Relaxed structures from a DFT study of the reaction O-SiH2(NEt2)* + O3 → O-SiH(NEt2)(OOOH)* (oxidant's insertion; following O-H* + SiH2(NEt2)2 → O-SiH2(NEt2)* + HNEt2; the grafted Si is bonded to one O of the surface) on α-cristobalite SiO2(101) with 4.9 single silanols per nm²

They can include metastable forms and reference structures, such as a clean host or a free molecule. Learned potentials proposed many of the starting structures, and made any amorphous part.

A slab (C4H27NO67Si33), relaxed in r2SCAN+rVV10 with the first 40 atoms held:
132
Lattice="12.8567 0 0 -2.0524 12.6918 0 0 0 27.5" pbc="T T F"
H 7.08 2.814 6
H 3.353 5.987 6
H -0.375 9.16 6
H 8.755 12.333 6
H 1.73 0.184 6.474
H 10.859 3.357 6.474
H 7.132 6.53 6.474
H 3.405 9.703 6.474
O 5.86 1.102 7.332
O 2.133 4.275 7.332
O 11.262 7.448 7.332
O 7.535 10.621 7.332
Si 6.589 2.542 7.355
Si 2.862 5.715 7.355
Si -0.866 8.888 7.355
Si 8.264 12.061 7.355
Si 2.254 0.294 7.843
O 9.266 0.518 7.774
Si 11.383 3.467 7.843
O 5.539 3.691 7.774
Si 7.656 6.64 7.843
O 1.812 6.864 7.774
Si 3.929 9.813 7.843
O 10.942 10.037 7.774
O 0 2.816 7.898
O 9.129 5.989 7.898
O 5.402 9.162 7.898
O 1.675 12.335 7.898
Si 5.232 0.017 8.345
O 2.383 1.84 8.29
Si 1.505 3.19 8.345
O 11.512 5.013 8.29
Si 10.634 6.363 8.345
O 7.785 8.186 8.29
Si 6.907 9.536 8.345
O 4.058 11.358 8.29
O 7.806 2.577 8.414
O 4.078 5.75 8.414
O 0.351 8.923 8.414
O 9.48 12.096 8.414
Si 9.107 1.721 8.849
O 10.408 2.677 8.863
Si 5.376 4.889 8.854
O 6.678 5.847 8.864
Si 1.651 8.069 8.861
O 2.957 9.019 8.863
Si 10.777 11.238 8.85
O -0.774 12.191 8.865
O 5.27 0.655 9.822
O 1.527 3.828 9.826
O 10.656 7.004 9.823
O 6.913 10.158 9.836
O 8.928 1.147 10.348
O 5.182 4.284 10.34
O 10.546 10.671 10.343
O 1.467 7.549 10.383
Si 4.573 0.396 11.247
O 0.063 2.169 11.24
O 9.158 5.365 11.229
O 1.75 11.665 11.207
Si 0.856 3.583 11.268
Si 9.966 6.769 11.257
O 5.473 8.525 11.313
Si 6.253 9.941 11.289
O 3.543 1.601 11.551
O -0.152 4.799 11.6
O 8.961 7.991 11.579
O 5.245 11.164 11.606
Si 9.402 1.383 11.878
Si 5.642 4.494 11.879
Si 1.915 7.743 11.932
Si 11.05 10.869 11.869
O -0.336 10.241 12.045
O 7.122 3.904 12.135
O 10.862 0.759 12.152
O 9.521 2.951 12.237
O 5.739 6.063 12.226
O 3.383 7.128 12.185
O -1.676 12.432 12.257
O 5.724 0.431 12.388
Si 12.413 1.125 12.38
O 2.014 3.583 12.4
Si 8.663 4.313 12.366
O 11.12 6.768 12.392
Si 4.944 7.452 12.418
O 2.015 9.297 12.382
O 7.425 9.986 12.412
Si 1.181 10.686 12.379
Si 3.329 2.694 12.73
Si -0.405 5.918 12.746
Si 8.74 9.096 12.744
Si 5.019 12.303 12.73
O 8.332 0.617 12.821
O 4.599 3.693 12.826
O 0.851 6.931 12.846
O 10.014 10.086 12.836
O -0.205 1.808 13.842
O 8.887 4.993 13.83
O 1.291 11.526 13.757
O 5.175 8.033 13.912
H 3.211 0.948 14.097
O 3.015 1.898 14.117
O 8.383 8.362 14.149
H 0.699 1.756 14.181
H 9.787 4.942 14.178
O -0.749 5.188 14.161
H 6.083 8.148 14.221
O 4.841 11.569 14.161
H -0.383 4.309 14.31
H 8.756 7.491 14.321
H 1.837 11.266 14.56
H 7.013 11.039 14.697
H 3.484 9.275 14.939
H 0.951 9.113 15.024
O 7.391 10.977 15.593
H 1.772 7.697 15.676
Si 4.263 11.851 15.659
H 6.045 0.596 15.837
C 1.596 8.763 15.832
C 2.93 9.488 15.855
N 2.809 10.967 15.967
H 2.675 0.014 16.282
O 6.655 11.929 16.302
H 0.083 11.04 16.504
H 3.538 9.107 16.684
O 5.389 11.273 16.735
H 1.055 8.875 16.773
C 0.666 11.844 16.951
C 2.105 11.424 17.197
H 2.648 12.268 17.633
H 2.154 10.621 17.939
H 0.194 12.129 17.893

A slab (C4H27NO67Si33), relaxed in r2SCAN+rVV10 with the first 40 atoms held:
132
Lattice="12.8567 0 0 -2.0524 12.6918 0 0 0 27.5" pbc="T T F"
H 7.08 2.814 6
H 3.353 5.987 6
H -0.375 9.16 6
H 8.755 12.333 6
H 1.73 0.184 6.474
H 10.859 3.357 6.474
H 7.132 6.53 6.474
H 3.405 9.703 6.474
O 5.86 1.102 7.332
O 2.133 4.275 7.332
O 11.262 7.448 7.332
O 7.535 10.621 7.332
Si 6.589 2.542 7.355
Si 2.862 5.715 7.355
Si -0.866 8.888 7.355
Si 8.264 12.061 7.355
Si 2.254 0.294 7.843
O 9.266 0.518 7.774
Si 11.383 3.467 7.843
O 5.539 3.691 7.774
Si 7.656 6.64 7.843
O 1.812 6.864 7.774
Si 3.929 9.813 7.843
O 10.942 10.037 7.774
O 0 2.816 7.898
O 9.129 5.989 7.898
O 5.402 9.162 7.898
O 1.675 12.335 7.898
Si 5.232 0.017 8.345
O 2.383 1.84 8.29
Si 1.505 3.19 8.345
O 11.512 5.013 8.29
Si 10.634 6.363 8.345
O 7.785 8.186 8.29
Si 6.907 9.536 8.345
O 4.058 11.358 8.29
O 7.806 2.577 8.414
O 4.078 5.75 8.414
O 0.351 8.923 8.414
O 9.48 12.096 8.414
Si 5.377 4.89 8.846
Si 10.775 11.237 8.85
Si 9.109 1.72 8.85
O 10.408 2.679 8.863
O 6.678 5.847 8.866
Si 1.652 8.066 8.857
O 2.954 9.021 8.863
O -0.774 12.189 8.866
O 5.239 0.654 9.825
O 1.542 3.848 9.815
O 10.68 7.009 9.82
O 6.886 10.183 9.83
O 5.192 4.268 10.331
O 10.529 10.658 10.335
O 8.95 1.149 10.352
O 1.487 7.503 10.365
O 9.233 5.327 11.209
Si 4.624 0.4 11.293
O 0.203 2.125 11.254
Si 0.922 3.574 11.272
Si 10.02 6.742 11.261
O 5.514 8.518 11.306
Si 6.289 9.94 11.31
O 1.828 11.66 11.309
O -0.133 4.742 11.632
O 8.996 7.936 11.609
O 3.594 1.594 11.655
O 5.277 11.121 11.748
Si 5.719 4.488 11.841
Si 11.101 10.817 11.841
Si 9.484 1.361 11.868
Si 1.969 7.688 11.904
O -0.284 10.173 11.92
O 10.957 0.752 12.091
O 7.192 3.877 12.095
O 3.441 7.068 12.142
O 9.597 2.928 12.249
O 5.823 6.052 12.181
O -1.605 12.372 12.249
Si 8.735 4.285 12.349
O 2.078 9.24 12.335
O 5.836 0.486 12.361
Si 12.51 1.077 12.371
O 2.113 3.649 12.365
O 11.18 6.744 12.388
Si 4.995 7.424 12.386
O 7.503 9.962 12.377
Si 1.206 10.606 12.384
O 8.451 0.585 12.833
Si 3.386 2.744 12.777
Si -0.356 5.887 12.758
O 0.919 6.876 12.835
Si 8.794 9.07 12.75
O 10.094 10.027 12.837
Si 5.092 12.336 12.801
O 4.73 3.674 12.851
O -0.124 1.739 13.843
O 8.922 4.986 13.809
O 1.173 11.28 13.84
O 5.232 7.967 13.894
H 6.075 2.833 14.082
H 0.775 1.675 14.194
O 3.012 2.134 14.225
H 9.804 4.906 14.196
O -0.705 5.194 14.191
H 6.148 8.113 14.166
O 8.424 8.354 14.167
H 8.771 7.467 14.312
O 4.824 11.764 14.294
H -0.292 4.345 14.383
H 1.828 11.098 14.564
H 3.645 1.534 14.66
O 6.679 2.35 14.683
H 1.519 8.775 14.988
H 3.966 9.47 14.997
O 5.1 0.823 15.459
H 2.651 7.545 15.548
Si 4.033 12.161 15.652
O 5.858 2.054 15.777
C 2.22 8.52 15.783
C 3.343 9.538 15.886
N 2.868 10.938 15.988
H 1.658 8.42 16.713
H 3.985 9.287 16.741
H 5.014 12.47 16.705
H 0.994 10.613 16.859
H 1.61 12.24 17.02
C 1.898 11.189 17.074
C 2.411 10.859 18.468
H 2.647 9.8 18.574
H 3.309 11.432 18.706
H 1.649 11.104 19.21
